- Hf2Ta2C3 [I4/mmm]: LDA (remark: doubtful: it includes the strain energy of another functional's geometry) formation energy -0.75 eV per atom
- triclinic InScZnSSe3 [P1, triclinic]: LDA formation energy -0.93 eV per atom
- trigonal Zn3MgS3Te [P3m1, trigonal]: LDA formation energy -0.77 eV per atom
- cubic BiLi2IO6 [Fm-3m, cubic]: r2SCAN (remark: doubtful: two programs disagree under PBEsol) formation energy -1.02 eV per atom
- rhombohedral GaRbCs2F6 [R-3, rhombohedral]: vdW-DF formation energy -3.19 eV per atom
- orthorhombic V2Hf2CN2 [Imm2, orthorhombic]: r2SCAN formation energy -1.09 eV per atom
- orthorhombic Rh6Li3SiGe2 [Immm, orthorhombic]: r2SCAN formation energy -0.74 eV per atom
- tetragonal InSc2La [P4/mmm, tetragonal]: HSE06 formation energy -0.24 eV per atom
- tetragonal Pb4PBiO [I4mm, tetragonal]: r2SCAN formation energy -0.19 eV per atom
- monoclinic CaTlNaS2 [C2/m, monoclinic]: LDA formation energy -1.36 eV per atom
- orthorhombic CuMo [Amm2, orthorhombic]: PET-OMat-S (machine-learned potential) formation energy 0.28 eV per atom
- tetragonal Al4Zn3La2In [P-4m2, tetragonal]: LDA formation energy -0.45 eV per atom